First-principles data

TASK predicts that an O vacancy with added F near the interface of Si4O5N2 on Si(001) (1.5 Å into the amorphous Si4O5N2 from interface 1) (remark: one site in one model; the passivant doesn't stay bonded at the defect; the same calculation in HSE06 missed its lab check) has a +1/-1 trap level above the silicon valence band edge of 0.67 eV.
TASK predicts that N on O's site near the interface of SiO2 on Si(001) (site with 2 bonded Si neighbours, 0.3 Å into Si from interface 2) (remark: one site in one model; the same calculation in HSE06 missed its lab check) has a 0/-1 trap level above the silicon valence band edge of 0.14 eV.
HSE gives interstitial oxygen near the interfaces of a HfO$_{2}$/SiO$_{2}$ bilayer dielectric on Si(110) (2.3 Å into the amorphous HfO2 from interface 3, the second interface of SiO2 with HfO2, bonded to 3 Hf + 1 O at charge 0, bonded to 2 Hf at charge -2) (remark: one site in one model; one charge is only metastable; not converged with the cell's size; this method missed its lab check) a 0/-2 trap level above the silicon valence band edge of -0.57 eV, a depth of the (0/-2) transition level below the Si conduction band edge of 1.69 eV, an E$_{t}$ − E$_{v}$ (0/-2), a-HfO$_{2}$ of 2.09 eV, an energy from the 0/-2 transition level up to the amorphous HfO$_{2}$ CBM of 3.47 eV, an E$_{t}$ − E$_{v}$ (0/-2), a-SiO$_{2}$ of 2.67 eV and an energy from the 0/-2 transition level up to the amorphous SiO$_{2}$ CBM of 4.80 eV.
HSE predicts that a single Si vacancy in the near-interface region of Si$_{3}$N$_{4}$ on (111)-oriented Si (0.7 Å into the Si from interface 1, at a site bonded to 1 N + 3 Si) (remark: one site in one model; the defect moves or rebonds away from this site; includes a wider rearrangement of the stack; this method missed its lab check) has a +2/+1 trap level above the silicon valence band edge of 0.45 eV, a depth of the (+2/+1) transition level below the Si conduction band edge of 0.67 eV, an E$_{t}$ − E$_{v}$ (+2/+1), a-Si$_{3}$N$_{4}$ of 1.94 eV and an energy from the +2/+1 transition level up to the amorphous Si$_{3}$N$_{4}$ CBM of 2.50 eV.
TASK gives a Si vacancy near the interface of ZrO2/SiO2 on Si(001) (1.7 Å into the Si from interface 1, the upper (001) face of Si against SiO2, at a site bonded to 4 Si) (remark: one site in one model; includes a wider rearrangement of the stack; the same calculation in HSE06 missed its lab check) a 0/-1 trap level above the silicon valence band edge of 0.47 eV.